CuIn3 (Pm-3m) by r²SCAN → a-axis lattice constant 4.428 Å, density 7.803 g/cm³, avg. NN distance rNN 3.131 Å
double perovskite CoFeLa2O6 (No. 148) by HSEsol → net magnetization 0.50 Bohr magnetons per atom
AuPd2Pt (No. 123), biaxially strained by +2% in the (001) plane by EAM (force field) → volume 15.4 Å3/atom
GeNi4 (No. 2), constrained to the Pd4Ge lattice by PBEsol → avg. NN distance rNN 2.503 Å, average Ni-site bond length (12 nearest neighbors) 2.768 Å
MoPd8 (No. 139), biaxially strained by +0.75% in the (001) plane by HSE06 (remark: doubtful: the average over energy may be far from the value at the Fermi level itself, and can even change the other way) → N(E) within ~0.2 eV of EF 0.488 states/eV per atom
Ga2Li2S6Si (No. 9), constrained to the Li2In2SiS6 lattice by RS-DDH → calculated minimum direct band gap 4.120 eV
Ag2MgPd5 (No. 139) by HSE06 → bulk modulus 129 GPa
Al4CoMgO8 (No. 216) by HSE06 → lowest optical-branch frequency at the BZ center (negative for an imaginary mode) 223.0 1/cm
Au2GeS4Sr (No. 23) by PBEsol → enthalpy of formation -0.70 eV/atom
TlAlF6 (R-3) by HSE06 → elastic stiffness coefficient c13 25.65 GPa, elastic stiffness coefficient c33 86.08 GPa, elastic stiffness coefficient c44 46.45 GPa, Poisson's ratio νH in the Hill approximation 0.091, speed of sound (longitudinal, polycrystalline) 3.448 km s⁻¹, transverse sound velocity vt of the polycrystalline aggregate 2.312 km s⁻¹
Hf3P4Sc (No. 156) by r²SCAN → density 8.052 g/cm³, avg. NN distance rNN 2.601 Å, a-axis lattice constant 3.670 Å, length of lattice vector c 12.45 Å, average Sc-site bond length (6 nearest neighbors) 2.654 Å
C4Ge4La (No. 187) by PET-OMAD-S (machine-learned potential) (remark: without LO-TO splitting) → highest Γ-point phonon frequency 884 1/cm
NiSe4W (No. 13), ε_[100] = +0.75%, uniaxial by HSE06 → calculated bandgap energy 0.00 eV
Ti3WO8 (Immm) by mBEEF (remark: doubtful: it includes the strain energy of another functional's geometry) → enthalpy of formation -2.95 eV/atom
C2H6Se2 (No. 19) by rVV10 → volume 12.2 Å3/atom
AsK3P2 (No. 15) by r²SCAN → calculated minimum direct band gap 0.717 eV